Calculated properties

When Sr3AlSb3 (space group Pnma) is calculated with r2SCAN+rVV10, the shortest Al–Sb bond length is 2.72 angstrom and the shortest Sr–Sb bond length is 3.23 angstrom. We ran DFT (r2SCAN) on tetragonal Ba2SrNb5O15 (space group P4/mbm) and found that its shortest Nb–O bond length is 1.96 angstrom, its shortest Sr–O bond length is 2.75 angstrom and its shortest Ba–O bond length is 2.79 angstrom. When Sr2AgCuF8 (space group P-1) is calculated with DFT (r2SCAN), the conduction-band effective mass along the [1−10] axis is 8.3 m0. We ran DFT (r2SCAN) on Zr2NbMoC4 (space group R3m) and found that its real part of the relative permittivity at 633 nm is -0.41 and its absorptive part ε2 of the complex permittivity for 633 nm light is 13. We ran r2SCAN+rVV10 on triclinic C13H18N8 (space group P-1) and found that its me* is 2.90 m0. We ran DFT (r2SCAN) on rhombohedral Na4InNp3S8 (space group R-3m) and found that its formation energy is -1.7 eV atom⁻¹. We ran r2SCAN+SOC on triclinic C2H6N8O5 (space group P-1) and found that its valence-band spin splitting is 0.00 meV, its valence-band spin-splitting coefficient α is 0.00 eV Å, its spin splitting of the conduction band is 0.00 meV and its spin-splitting strength α in the conduction band is 0.00 eV Å. We ran DFT (r2SCAN) on BaMg2AgAu4 (space group R-3m) and found that its shortest Mg–Au bond length is 2.74 angstrom, its shortest Ag–Au bond length is 2.76 angstrom and its shortest Ba–Au bond length is 3.40 angstrom. When rhombohedral BiNi2SnO6 (space group R3) is calculated with r2SCAN+U, the B/G is 2.20, the speed of sound (longitudinal) is 5.79 km/s, the sound velocity vT (shear mode) is 3.08 km/s, the mean sound velocity vm is 3.44 km/s, the θD is 451 K and the κ_min is 1.3 W m⁻¹ K⁻¹. We ran DFT (r2SCAN) on hexagonal Hf3CuAl3Si2 (space group P-62m) and found that its ε2^inter(3 eV) is 21 and its ε2^inter(5 eV) is 12. When triclinic C15H16N2 (space group P-1) is calculated with r2SCAN+rVV10, the elastic tensor component C44 is 6.9 GPa, the elastic tensor component C55 is 8.0 GPa, the elastic tensor component C66 is 4.9 GPa, the elastic tensor component C14 is 0.6 GPa, the elastic tensor component C15 is -6.0 GPa and the elastic tensor component C16 is -0.4 GPa. We ran DFT (r2SCAN) on hexagonal NbNi6Al (space group P-6m2) (remark: metallic, and in good metals electrons carry most of the heat) and found that its B/G is 2.43, its speed of sound (longitudinal) is 6.29 km/s, its sound velocity vT (shear mode) is 3.24 km/s, its mean sound velocity vm is 3.63 km/s, its θD is 479 K and its κ_min is 1.4 W m⁻¹ K⁻¹.